1. (43-71) twin boundary in WC-type TaN: RPBE (remark: not checked against measurements; a lower structure may exist) work of separation 3.18 J/m²
2. (332)[1-10] symmetric tilt boundary of C11b-MoSi2: RPBE (remark: not checked against measurements) work of separation 2.59 J/m²
3. β-Ga2O3 (311) twin boundary: r²SCAN (remark: not checked against measurements; a lower structure may exist; the cut leaves faces that lie above the crystal's plain ones) work of separation 1.92 J/m²
4. Σ61 (650)[001] symmetric tilt grain boundary in fcc Ir: RPBE (remark: not checked against measurements; the work of separation may be too high; may not be converged) work of separation 4.12 J/m²